We ran r2SCAN on intermetallic ThIr₂Al₃ (P6/mmm, hexagonal) and found that its formation energy is -0.89 eV per atom.